Relaxed structures from a DFT study of the reaction CH3* + H* → CH4(g) (recombinative desorption) at neighbouring atoms of two dimers in one row (Ge-CH3 and Ge-H) on otherwise clean Ge(001)-2×1

They can include metastable forms and reference structures, such as a clean host or a free molecule. Learned potentials proposed many of the starting structures, and made any amorphous part.

A slab (Ge112H32), relaxed in r2SCAN+rVV10 with the first 64 atoms held:
144
Lattice="16.001 0 0 0 16.001 0 0 0 25" pbc="T T F"
H 2 0.829 6
H 6 0.829 6
H 10.001 0.829 6
H 14.001 0.829 6
H 2 3.171 6
H 6 3.171 6
H 10.001 3.171 6
H 14.001 3.171 6
H 2 4.829 6
H 6 4.829 6
H 10.001 4.829 6
H 14.001 4.829 6
H 2 7.171 6
H 6 7.171 6
H 10.001 7.171 6
H 14.001 7.171 6
H 2 8.83 6
H 6 8.83 6
H 10.001 8.83 6
H 14.001 8.83 6
H 2 11.172 6
H 6 11.172 6
H 10.001 11.172 6
H 14.001 11.172 6
H 2 12.83 6
H 6 12.83 6
H 10.001 12.83 6
H 14.001 12.83 6
H 2 15.172 6
H 6 15.172 6
H 10.001 15.172 6
H 14.001 15.172 6
Ge 2 2 7
Ge 6 2 7
Ge 10.001 2 7
Ge 14.001 2 7
Ge 2 6 7
Ge 6 6 7
Ge 10.001 6 7
Ge 14.001 6 7
Ge 2 10.001 7
Ge 6 10.001 7
Ge 10.001 10.001 7
Ge 14.001 10.001 7
Ge 2 14.001 7
Ge 6 14.001 7
Ge 10.001 14.001 7
Ge 14.001 14.001 7
Ge 0 2 8.414
Ge 4 2 8.414
Ge 8.001 2 8.414
Ge 12.001 2 8.414
Ge 0 6 8.414
Ge 4 6 8.414
Ge 8.001 6 8.414
Ge 12.001 6 8.414
Ge 0 10.001 8.414
Ge 4 10.001 8.414
Ge 8.001 10.001 8.414
Ge 12.001 10.001 8.414
Ge 0 14.001 8.414
Ge 4 14.001 8.414
Ge 8.001 14.001 8.414
Ge 12.001 14.001 8.414
Ge 7.948 -0.001 9.828
Ge 12.02 0.003 9.819
Ge 15.949 0.001 9.818
Ge 4.052 3.999 9.818
Ge 7.98 3.997 9.819
Ge 12.053 4.001 9.828
Ge 15.973 4.002 9.83
Ge 4.019 8.001 9.828
Ge 7.96 8.004 9.827
Ge 12.032 7.999 9.82
Ge 15.944 7.999 9.822
Ge 4.058 12.002 9.822
Ge 7.97 12.002 9.821
Ge 12.041 11.997 9.827
Ge 15.982 12.001 9.828
Ge 4.028 15.999 9.83
Ge 1.977 0.002 11.142
Ge 2.024 4.003 11.142
Ge 10.014 4.003 11.147
Ge 1.972 8.001 11.146
Ge 9.999 7.998 11.148
Ge 2.029 12.004 11.145
Ge 10.003 12.005 11.148
Ge 9.987 15.999 11.147
Ge 13.981 0.013 11.314
Ge 6.02 3.987 11.315
Ge 14.015 4.014 11.344
Ge 5.989 8.012 11.325
Ge 13.985 7.987 11.333
Ge 6.017 12.013 11.333
Ge 14.012 11.989 11.325
Ge 5.986 15.987 11.345
Ge 2 2.003 12.529
Ge 10.001 2 12.537
Ge 1.995 5.999 12.536
Ge 10.063 6 12.53
Ge 2.001 10.003 12.532
Ge 10.002 10.001 12.539
Ge 2.005 14.005 12.536
Ge 9.939 14.002 12.531
Ge 5.996 1.999 12.792
Ge 14.005 2 12.791
Ge 5.97 5.996 12.756
Ge 13.966 6.004 12.826
Ge 5.997 10.005 12.791
Ge 14.005 9.995 12.791
Ge 6.036 13.997 12.826
Ge 14.031 14.004 12.755
Ge 0.09 1.872 14.127
Ge 8.082 1.853 14.135
Ge 3.908 2.125 14.126
Ge 11.92 2.146 14.136
Ge 3.908 5.865 14.132
Ge 8.056 5.997 14.096
Ge 0.077 6.13 14.125
Ge 0.089 9.865 14.13
Ge 11.922 9.852 14.137
Ge 3.911 10.132 14.129
Ge 8.081 10.149 14.136
Ge 3.924 13.866 14.126
Ge 11.946 14.003 14.097
Ge 0.092 14.131 14.13
Ge 11.873 6.001 14.175
Ge 8.128 13.999 14.176
Ge 10.924 0.054 14.924
Ge 9.079 3.944 14.923
Ge 0.982 4.004 14.916
Ge 3.017 7.999 14.914
Ge 9.073 8.053 14.921
Ge 10.931 11.947 14.924
Ge 0.983 11.996 14.915
Ge 3.014 15.991 14.912
Ge 0.623 0.002 15.744
Ge 3.376 3.993 15.746
Ge 11.444 4.045 15.724
Ge 0.628 7.993 15.741
Ge 11.439 7.955 15.723
Ge 3.373 12.003 15.743
Ge 8.564 12.045 15.723
Ge 8.56 15.955 15.723
